DFT results

Calculations on SiGeS2Se2 in P1 with PBEsol+D3(BJ) (remark: doubtful: it includes the strain energy of another functional's geometry) yield a ΔH_mix relative to GeSSe (Cc) and SiSSe (Cc) of -4.536 meV atom⁻¹.
Calculations on SiGe3S4Se4 in P1 with r2SCAN+D3(BJ)-ATM (remark: doubtful: it includes the strain energy of another functional's geometry) yield a ΔH_mix relative to GeSSe (Cc) and SiSSe (Cc) of -1.731 meV atom⁻¹.